DFT results

| Compound | Functional | Volume added by the dopant [Å³] | Energy left once the dopant is taken out [eV] | Volume change left once the dopant is taken out, in size [Å³] |
|---|---|---|---|---|
| substitutional antimony impurity at the amorphous-Ti0.50Si0.50-on-Si contact (sample 8, atomic plane 1, Si site 4, first shell of 2 Ti and 2 Si) | DFT (r2SCAN) | 7.03 | 0.0015 | 0.23 |